Calculated properties

When a Zn_Ga center in IGZO (P2/m) (Ga and Zn ordered in rows, charge 0, spin 1/2, about Cs symmetry, nucleus: Ga with 5 O at 1.88 to 2.00 Å, 1.94 Å from the atom with the most spin) is calculated with r2SCAN on HSE06 geometries (remark: the isotropic part lacks core polarization; in a test radical the isotropic part was over 25% off the all-electron value), the A_iso(⁶⁹Ga) is -60.4 MHz and the dipolar hyperfine coupling T(⁶⁹Ga) (A∥ = A_iso + 2T) is 0.71 MHz. When SiH₂Cl₂* → SiH₂Cl* + Cl* on Co-precovered Co/Si-terminated CoSi(100) (20.5 Co/nm²) (1.17 nm² cell) is calculated with harmonic transition-state theory on rev-vdW-DF2 (remark: this method missed its lab check on clean surfaces' barriers; it may split as it lands; the saddle is mainly another motion than the bond's breaking; further bonds break past the saddle), the log10 of the rate constant of the forward reaction in s⁻¹ at 200 °C is 11.6, the log10 of the rate constant of the forward reaction in s⁻¹ at 300 °C is 11.7 and the log10 of the rate constant of the forward reaction in s⁻¹ at 400 °C is 11.8. When the reaction Ru(dmbd)* + O* → Ru(CH3C(CH)C(CH2)CH3)* + OH* on Ru(10-15) (dmbd: 2,3-dimethylbutadiene) is calculated with harmonic transition-state theory on r2SCAN+rVV10//rev-vdW-DF2 (remark: the same calculation in rev-vdW-DF2 missed its lab check on barriers), the log10 of the forward reaction rate per site in s⁻¹ at unit coverages and 200 °C is -3.1, the log10 of the forward reaction rate per site in s⁻¹ at unit coverages and 300 °C is -0.2, the log10 of the forward reaction rate per site in s⁻¹ at unit coverages and 400 °C is 1.8 and the log10 of the reverse rate constant in s⁻¹ at 300 °C, per site at unit coverages is 2.0. When the gas-phase dissociative ionization e⁻ + SiF2(NH2) → SiF(NH2)⁺ + F + 2 e⁻ is calculated with PBE0-D3(BJ)//ωB97X-D3(BJ) (remark: not checked against measurements), the thermochemical onset at 0 K is 13.72 eV. When the reaction O-H* + HfCl4 → O-HfCl3* + HCl on OH-terminated amorphous HfO₂ (6.7 OH nm⁻²) (1.19 nm² cell) is calculated with optB88-vdW//r2SCAN+rVV10 (remark: not checked against measurements; one patch of a glass that a learned potential made), the energy of the adsorbed products relative to the separated reactants is -1.61 eV, the overall reaction energy, separated reactants to separated products is -1.35 eV and the desorption energy E_des of the gas-phase product is 0.26 eV. We ran HSE06 on r2SCAN+rVV10 geometries on antipolar o-ZrO₂ (Pbca) with 3.12% Mg cation substitution compensated by 1.56% vacancies on the O sublattice (clamped to the polar phase's (111) plane at +1% biaxial strain, in its own lowest orientation, one quasi-random Zr31MgO63 cell) (remark: not checked against measurements) and found that its energy of the highest filled state with respect to the polar Pca2_1 film's, with the anions as the alignment reference is -0.08 eV and its lowest unoccupied level relative to that of the polar Pca21 film, aligned at the anions is -0.06 eV. We ran ωB97M-V//ωB97X-D3(BJ) on gaseous Mo(NH2NH)Cl3 and found that its spin multiplicity M of the ground electronic state is 3. When the Al_Hf–V_O defect pair at a 90° head-to-tail domain wall on the (011) plane of ferroelectric HfO₂ (Pca21) (a twin that exchanges b and c, by the operation (a,c,b), charge +1, defect at (0, 0, 0) and (0.25, -0.25, -0.25) of the non-polar parent's cell, 3-fold O site, one defect per 74 Å² of wall) is calculated with PBEsol on r2SCAN+rVV10 geometries (remark: not checked against measurements; the periodic cell distorts the wall's potential step; uncorrected for its images' field, which can attract the wall), the abs(ΔE) between the two domains is 0.000 eV. When a surface Cu atom (bonded to 9 Cu, and to Ru of the adsorbate; 0.1 Å above the adsorbate-free surface's top heavy atom; one of 3 alike) beside the adsorbed product of the step RuCp2 → Ru(C5H5)* + C5H5* on bare Cu(111) (coverage 1.14 per nm²) is calculated with RPBE ΔSCF on r2SCAN+rVV10 geometries (remark: its lab check passed, but had no case like this; the product may have lower forms), the Cu 2p3/2 binding energy (referenced to the Fermi level, calibrated to one measured line) is 932.53 eV and the binding energy offset of the copper 2p3/2 photoemission peak from the substrate's own peak is -0.28 eV. When the reaction O-H* + Ru(tmm)(CO)3 → O-Ru(CO)3(tmm·H)* (Ru(tmm)(CO)3 = tricarbonyl(trimethylenemethane)ruthenium) at a full inhibitor layer of trimethoxy(propyl)silane (bound by Si(nPr)(OMe)3 + H* → SiC5H13O2* + CH4O; 1.6 per nm²) on OH-terminated amorphous Ta₂O₅ (4.7 OH nm⁻²) (1.27 nm² cell) is calculated with rev-vdW-DF2//r2SCAN+rVV10 (remark: not checked against measurements; a higher saddle may lie on the way; an unconfirmed saddle; one patch of a glass that a learned potential made; the slab has a lower form), the transition-state level, with the zero of energy at the separated reactants is 0.92 eV, the activation energy from the adsorbed state is 1.53 eV and the ΔE‡ shift of the TS level by the inhibitor (inhibited − uninhibited, best site on each) is 0.58 eV. We ran r2SCAN+rVV10 on the reaction O-H* + MoCl5 → O-MoCl4* + HCl at a full inhibitor layer of trimethoxy(propyl)silane (bound by Si(nPr)(OMe)3 + H* → SiC5H13O2* + CH4O; 1.8 per nm²), less one molecule per cell, on TiN(111) capped by 1 ML O in the next-layer N positions, with one in three O bearing H (1.62 nm² cell) and found that its H–Cl distance of the forming or breaking bond in the activated complex is 1.32 angstrom, its Mo–O distance of the forming or breaking bond in the activated complex is 2.60 angstrom, its O–H distance of the forming or breaking bond in the activated complex is 1.85 angstrom and its Mo–Cl distance of the forming or breaking bond in the activated complex is 2.62 angstrom. When the etch step *TiF2 + HCl(g) → *TiF2-Cl + H (on 1 F) (HCl splitting its H-Cl bond) on fluorinated anatase TiO2(101), with 5.2 terminal F and 5.2 bridging F per nm² (1.16 nm² cell) is calculated with rev-vdW-DF2//r2SCAN+rVV10 (remark: not checked against measurements), the activation barrier relative to the adsorbed reactants is 1.02 eV, the transition-state energy minus the sum of the isolated reactant energies is 0.84 eV and the overall forward barrier (maximum energy rise between any two states in reaction order) is 1.02 eV. When a Zn atom (bonded to 5 O and 1 H; to 6 O without the defect; 1.87 Å from the defect) at an O vacancy holding one H (charge -1; as H on metal; the missing O was bonded to 1 Ga and 3 Zn; nearest metals Ga at 1.6 Å, Zn at 1.6 Å, Ga at 2.0 Å, Ga at 3.2 Å and Ga at 3.3 Å) in a-In–Ga–Zn–O with cation ratio In:Ga:Zn = 1:3:2 is calculated with r2SCAN meta-GGA (remark: such values missed their lab check; a learned potential made the glass; it may ionize in a larger cell; metals trap two of the electrons, and in HSE06 such forms are almost never as stable as charge +1), the zinc-67 quadrupolar coupling C_Q is 10.5 MHz and the η (EFG) is 0.46. We ran LAK ΔSCF on r2SCAN geometries on an O atom (neighbours Ga at 1.81 Å (which has 4 O), Ga at 1.91 Å (4 O), In at 2.14 Å (5 O); 2.56 Å from the defect) at an O vacancy holding one H (charge +1; as H on metal; the missing O was bonded to 1 In and 2 Ga; nearest metals Ga at 1.9 Å, Ga at 2.0 Å, In at 2.3 Å, In at 3.3 Å and Ga at 3.5 Å) in amorphous oxide of In and Ga in the atomic ratio 1:2 (remark: not checked against measurements; a learned potential made the glass; without the cell's charged background, about 0.2 eV higher per unit of positive charge) and found that its O 1s binding energy relative to the average for oxygen in the defect-free film is 0.34 eV. When the aqueous oxidation of the Si-Ge bond of SiH(GeH3)(OH)-GeH3 (a cluster model of SiGe) by H2O2 (3 further explicit waters, etchant at 1 mol/L, multistep oxidation) is calculated with r2SCAN-D4/SMD//B3LYP-D4 (remark: this method missed its lab check; ωB97M-V's barriers for Ge and SiGe are far above those from measured etch rates), the Gibbs free energy barrier at 25 °C (largest rise from the reactants or any preceding minimum) is 61.1 kJ/mol and the decadic logarithm of the Eyring–Polanyi rate per bond in s⁻¹ at 25 °C with etchant at 1 mol dm⁻³ is 2.1. When gaseous Sn(O)Me⁻ (anion of: methyloxotin) is calculated with ωB97M-V//ωB97X-D3(BJ), the spin multiplicity of the lowest electronic state is 1. We ran HSE06 on r2SCAN geometries on interstitially incorporated Al in amorphous CaMgSi₂O₆ (Fermi level at mid-gap) (remark: not checked against measurements; a learned potential made the glass) and found that its minimum-energy charge state q is 3 e. When CH₃-covered Al/Ni-terminated NiAl(110) (0.94 nm² cell) is calculated with RPBE//rev-vdW-DF2 (remark: not checked against measurements; lies above a mixture of thinner and denser layers in rev-vdW-DF2), the ΔE_ads per adsorbate (mean, 3.2 nm^-2, negative = exothermic) is -1.14 eV, the ΔE_ads per adsorbate (mean, 5.3 nm^-2, negative = exothermic) is -1.14 eV and the ΔE_ads per adsorbate (mean, 6.4 nm^-2, negative = exothermic) is -1.15 eV. We ran rev-vdW-DF2 on the reaction Rh(C2H4)2(Cp)* → Rh(cyclo[CCHCHCHCH])(C2H4)2* + H* on Rh(111) (remark: this method puts whole depositions too far uphill) and found that its energy change of the surface reaction, each species adsorbed on its own is -1.73 eV. We ran r2SCAN+rVV10 on a free-standing (-111) slab of monoclinic (P21/c) Hf₀.₅Zr₀.₅O₂ with 8 cation layers (Hf and Zr in alternate planes, with 4 × (O replaced by 2 F) on each face per 44 Å² cell) (remark: not checked against measurements) and found that its mean bond length of F bound to 1 cation (at the face with the lower vacuum level) is 1.89 Å, its mean Bader charge of F bound to 1 cation (at the face with the lower vacuum level) is -0.65 e, its mean d(M–F_2c) on the lower-E_vac face is 2.14 angstrom, its average Bader charge of F bonded to 2 cations at the surface with the lower vacuum level is -0.74 e, its mean d(M–F_3c) on the lower-E_vac face is 2.27 angstrom and its average Bader charge of F bonded to 3 cations at the surface with the lower vacuum level is -0.77 e. When interstitial F in amorphous In-Ga-Zn oxide (In:Ga:Zn = 1:4:1) (at a site where it rests at charge -1 as a fluoride ion, with F bonded to Ga at 2.06 Å, In at 2.14 Å, Fermi level at the conduction band minimum, against ½F2) is calculated with HISS (remark: a learned potential made the glass; not checked against measurements; one site in one model), the ΔE_f (charge -1) is -3.98 eV. We ran r2SCAN on HSE06 geometries on Ti on Si's site in Si2N2O (Cmc21) (charge -1, spin 1/2, about C1 symmetry, nucleus: N with 2 Si at 1.67 Å and 1 Ti at 1.97 Å, 1.97 Å from the atom with the most spin) and found that its ¹⁴N nuclear quadrupole coupling constant is 1.01 MHz and its Voronoi atomic spin population ρ is 0.027 electrons. When the gas-phase ion-pair formation e⁻ + MoBr(CO) → MoBr⁻ + CO⁺ + e⁻ is calculated with B2GP-PLYP-D3(BJ)//ωB97X-D3(BJ) (remark: not checked against measurements), the thermochemical onset at 0 K is 14.27 eV. We ran PBE0-D3(BJ)//ωB97X-D3(BJ) on the gas-phase reaction between MoO₂Br₂ and SiCl₃ yielding MoO₂Br and SiBrCl₃ by abstraction (remark: the same calculation in ωB97M-V missed its lab check on transition metals' reaction enthalpies) and found that its ΔH of reaction at 298 K is -23.5 kJ/mol. When an isolated neutral B–Te atom pair (lowest electronic state found) is calculated with scalar-relativistic r2SCAN, the HOMO eigenvalue at an interatomic distance of 1.6 Å is -6.48 eV and the HOMO eigenvalue at an interatomic distance of 1.8 Å is -6.92 eV. We ran DD-PBE0 on HSE06 geometries on a v_Zn-Si_Zn pair in zinc oxide (charge +1, spin 1/2, about C1 symmetry, nucleus: O with 4 Zn at 1.97 to 1.98 Å, 3.01 Å from the atom with the most spin) and found that its isotropic ¹⁷O hyperfine constant A_iso is -3.52 MHz, its anisotropic ¹⁷O hyperfine coupling constant b (A∥ = a + 2b) is -5.36 MHz, its eQV_zz/h at the ¹⁷O nucleus is -0.51 MHz and its Voronoi atomic spin population ρ is 0.029 electrons. When an In atom (bonded to 6 O at 2.06 to 2.33 Å) in amorphous In-Zn oxide (In:Zn = 5:1) (defect-free, quenched sample 2) is calculated with r2SCAN with semicore states (remark: such values missed their lab check, which had only other elements; a learned potential made the glass), the indium-115 quadrupolar coupling C_Q is 239 MHz. When the transition state of the gas-phase oxidative addition MoCp(CO)(NO) + CH4 → MoH(CH3)Cp(CO)(NO) (singlet path, step 2 of 2) is calculated with ωB97X-D3(BJ), the imaginary frequency magnitude is 810 cm-1, the C–H bond length (additional bond between the reactants) is 1.97 angstrom, the Mayer bond order of the additional C–H bond between the two reactants is 0.13 and the overall charge on the first reactant's atoms by Hirshfeld (stockholder) partitioning is 0.08 e. When the etch step *Sr + *OH + HF(g) + NH3(g) → *Sr-F + H2O(g) + NH3(g) (HF turning OH into H2O, with NH3 as the proton's relay, with its F going to Sr) on hydroxylated tetragonal SrTiO3(001), SrO-ended, with 3.3 OH that bridge two Sr and 3.3 lattice OH per nm² (1.21 nm² cell) is calculated with RPBE//r2SCAN+rVV10 (remark: not checked against measurements; the surface is metastable, as it has a lower form), the initial-state coadsorption energy E_coads for both molecules (negative values indicate binding) is -0.70 eV, the overall reaction energy, separated reactants to separated products is -0.82 eV, the ΔE_rxn (separated reactants → adsorbed products, before desorption) is -1.36 eV and the desorption energy of the two gaseous products together is 0.54 eV. We ran transition-state theory with Eckart tunneling on ωB97M-V//ωB97X-D3(BJ) on Sn(CH₃)₄ + AlH₃ → SnH(CH₃)₃ + AlH₂(CH₃) (gas-phase ligand exchange) (remark: not checked against measurements) and found that its log10 of the fraction of collisions leading to reaction at 100 °C (high-pressure limit) is -8.0, its log10 of the fraction of collisions leading to reaction at 200 °C (high-pressure limit) is -7.2, its log10 of the fraction of collisions leading to reaction at 300 °C (high-pressure limit) is -6.6 and its log10 of the fraction of collisions leading to reaction at 400 °C (high-pressure limit) is -6.2. We ran r2SCAN meta-GGA on interstitial O in MnP-type NiSi (Pnma) (in the lowest form on its migration path) (remark: a rival form or path lies close; not checked against measurements) and found that its lowest principal elastic dipole moment (positive sign: defect expands the lattice) is 11.7 eV, its middle principal value of the elastic dipole tensor P_ij (positive = expands the crystal) is 14.5 eV and its largest eigenvalue of the defect force-dipole tensor (positive when the defect expands the lattice) is 15.1 eV. We ran ωB97X-D3(BJ) on gaseous C2H5I (name: iodoethane) and found that its zero-point vibrational energy is 1.801 eV, its lowest vibrational frequency in the harmonic approximation is 259 cm-1 and its maximum harmonic vibrational wavenumber is 3194 cm-1.